compound & space group & method & mean electron mass [m_e] \\
\hline
As2BeCs4 & No. 166 & DFT-PBEsol & 0.29 \\